Calculated properties

| compound | symmetry | functional | remark | E_mix (ref. Fe₅Pt₄ and Ni₅Pt₄, both I4/mmm) [meV atom⁻¹] |
|---|---|---|---|---|
| intermetallic Fe₂Ni₃Pt₄ | Fmm2 | MS-B86bl | doubtful: it includes the strain energy of another functional's geometry | -73.60 |